DFT results

N on O's site in amorphous InGaZnO4, at an O site originally bonded to Zn at 1.97 Å, Ga at 2.01 Å, In at 2.11 Å, In at 2.54 Å; HISS (remark: a learned potential made the glass; not checked against measurements, and a related check on crystals missed; one site in one model); transition level (-1/+1) below Ec 1.20 eV; transition level (-1/+1) above Ev 2.19 eV
nitrogen substituting for oxygen in amorphous indium gallium zinc oxide (In:Ga:Zn = 3:1:2), site: O, original bonds: O–In 2.08 Å, O–In 2.09 Å, O–In 2.12 Å; r2SCAN meta-GGA (remark: a learned potential made the glass; not checked against measurements, and a related check on crystals missed; a single hole may be bound too weakly; one site in one model); donor level (0/+1) below Ec 0.85 eV; donor level (0/+1) above Ev 0.22 eV